Calculated properties

According to DFT-HSE06, a magnesium–vacancy defect pair (Mg_Al–Vac_Al) in wurtzite AlN (charge -1, spin 3/2, about Cs symmetry, nucleus: Al with 4 N at 1.83 to 1.90 Å, 3.88 Å from the atom with the most spin, mean of 2 alike) has a quadrupole coupling constant C_Q(²⁷Al) of -6.64 MHz, a quadrupolar asymmetry parameter η_Q of 0.66, an atomic spin population (Voronoi partitioning) of 0.003 electrons, a l = 0 projected spin population in the atom's PAW sphere of -0.003 electrons, a p-projected spin magnetization within the atom's PAW sphere of -0.004 electrons and a d-projected spin magnetization within the atom's PAW sphere of 0.004 electrons.